Calculated properties

compound & space group & method & N(E) within ~0.4 eV of E$_{F}$ [states/eV per atom] \\
\hline
CaRh2GeP & I4mm & PBEsol & 0.491 \\
MoN & P6$_{3}$/mmc & HSE12 & 0.273 \\